thiophene adsorbed on α-cristobalite SiO2(101) with 4.9 single silanols per nm², undissociated, 0.61 molecules/nm² by r2SCAN+rVV10 => shortest H···S hydrogen-bond distance (surface O-H donor) 2.58 Å